First-principles data

formula  space group  system  functional  remark  result
YCu4 (001)  No. 139  8.9 Å thin film  r2SCAN  -  density of states within about 0.2 eV of the Fermi level 0.545 states/eV per atom
Ac3O4I  No. 123  Te substituting for I (Te(I)), on 1 of 4 sublattice sites  r2SCAN+D3(BJ)-ATM  -  net spin moment of the cell 1 μB; largest spin moment on one atom 0.428 μB
PdSn5  No. 69  Zn substituting for Pd (Zn(Pd)), on 1 of 4 sublattice sites  HSE06  -  density of states within about 0.4 eV of the Fermi level 0.376 states/eV per atom
Ta2WGe6  No. 21  -  SCAN+rVV10  doubtful: it includes the strain energy of another functional's geometry  energy of formation -0.1 eV per atom
W3S4Te2  Cm  sheet, 1 layer  HLE16  doubtful  electron affinity 4.4 eV
Sr3Pt8Zn  No. 8  neutral Sr monovacancy (V(Sr)) (next to 12 Pt and 4 Sr), supercell size: 36 atoms  r2SCAN  -  mean outward shift of the defect site's first shell of neighbours -0.050 Å; largest shift of a host atom 0.686 Å
Zr6CoCl15  No. 229  neutral Cl monovacancy (V(Cl)) (site 1 of 2), supercell size: 44 atoms  DD-RSH-CAM  doubtful: the cells may be in different spin or electronic states, so their differences needn't come from the stated change  calculated widest gap near the Fermi level 0.757 eV; calculated gap between filled and empty levels 0.757 eV; largest spin moment on one atom 2.189 μB
NbW4S8Se2  No. 8  nanosheet, layer count 1  r2SCAN  doubtful: it includes the strain energy of another functional's geometry  energy of formation -0.9 eV per atom